Simulation summary

According to rev-vdW-DF2, lone Bi atom on a substrate-free pristine 1H-NbS₂ single layer (at its landing site) (remark: the same calculation in r2SCAN+rVV10 missed its lab check) has a distance from the sheet's mid-plane of 3.11 Å.
At the r2SCAN+rVV10 level, single lithium atom on free-standing graphene with a divacancy whose 4 rim carbons each carry one H (at the energy maximum along the penetration reaction coordinate) shows a distance from the sheet's mid-plane of 0.00 Å, a Bader charge of Li of 0.88 e, a shortest Li-H distance of 1.73 Å, a shortest Li-C distance of 2.12 Å and a deformation energy of the sheet of 0.71 eV.
At the r2SCAN+rVV10 level, one W atom on freestanding graphene containing a 55-77 Stone-Wales defect (at its landing site) (remark: this method missed its lab check) shows a distance from the sheet's mid-plane of 1.30 Å.
At the rev-vdW-DF2 level, one calcium atom on free-standing monolayer 1H-TaS₂ with one tantalum vacancy (at its landing site) (remark: the same calculation in r2SCAN+rVV10 missed its lab check) shows a distance from the sheet's mid-plane of 3.18 Å.